Computed values

When a P4mm KNbO3(001) slab between two VO2-terminated SrVO3(001) electrodes held at the same potential (single-domain KO-terminated slab, 17 cation layers thick, cubic perovskite SrVO3 constrained to the slab's in-plane lattice, abrupt contacts) is calculated with r2SCAN+rVV10 (remark: not checked against measurements; carriers spilled into the film in r2SCAN+rVV10, so barriers and fields reflect a pinned band edge, not the interface), the out-of-plane polarization in the film's middle as a share of the bulk's is 94 %. When a parallel-plate capacitor of wurtzite-type Al0.67Sc0.33N(0001) with both Pt(111) plates grounded (8 cation planes thick, ordered alloy with zigzag chains of the rarer cation, at +2% biaxial strain, fcc Pt strained to fit the film, abrupt single-domain model) is calculated with r2SCAN+rVV10 (remark: not checked against measurements), the out-of-plane polarization in the film's middle as a share of the bulk's is 101 %.